First-principles data

| formula | theory | remark | reaction energy at infinite separation of the adsorbed species [eV] |
|---|---|---|---|
| reaction CH* → C* + H* on Mo/Si-terminated tetragonal MoSi2(110) | RPBE//rev-vdW-DF2 | not checked against measurements | 0.94 |